Computed values

[r2SCAN+rVV10] Si(100)-(2×1):H with one H bonded to each Si of every dimer, band of the bend of CH bonded to two C and Hf (mixed with the C-C stretch of CH bonded to two C and Hf; the 3rd highest in wavenumber of 6 such; 6 modes per cell) at the reacting site after the step Si-H* + Hf(MeCp)2Me(OMe) → Si-Hf(MeCp)2(OMe)* + CH4, 1.2 nm² cell (remark: the product may have lower forms): ν̃_harm of the band's lowest-wavenumber component = 1038 cm^-1, harmonic vibrational frequency of the band's highest mode = 1099 cm^-1, harmonic vibrational wavenumber for light polarised along the surface normal = 1057 cm^-1, harmonic IR band position for light polarized parallel to the surface = 1068 cm^-1
[r2SCAN+rVV10] α-cristobalite SiO2(101) with 4.9 single silanols per nm², band of the rock of CH3 bonded to Si (the highest in wavenumber of 3 such; 3 modes per cell) at the reacting site before the step O-SiMe3* + WF6 → O-WF5* + SiMe3F (earlier: SiMe3(NMe2) binds at O-H and loses NMe2 as HNMe2), 1.6 nm² cell (remark: such values missed their lab check in r2SCAN+rVV10): ν̃_harm of the band's lowest-wavenumber component = 852 cm^-1, harmonic vibrational frequency of the band's highest mode = 874 cm^-1, harmonic vibrational wavenumber for light polarised along the surface normal = 874 cm^-1, harmonic IR band position for light polarized parallel to the surface = 856 cm^-1
[r2SCAN+rVV10] (0001) face of beta-Si₃N₄ carrying 6.0 NH₂ sites and 6.0 NH sites per nm², band of the antisymmetric deformation of CH3 bonded to C (mixed with the antisymmetric deformation of CH3 bonded to N; 12 modes per cell) at the reacting site after the step N-H* + Mo(NtBu)2(NMe2)2 → N-Mo(NtBu)2(NMe2)* + HNMe2, 1.5 nm² cell (remark: such values missed their lab check in r2SCAN+rVV10; the product may have lower forms): ν̃_harm of the band's lowest-wavenumber component = 1452 cm^-1, harmonic vibrational frequency of the band's highest mode = 1501 cm^-1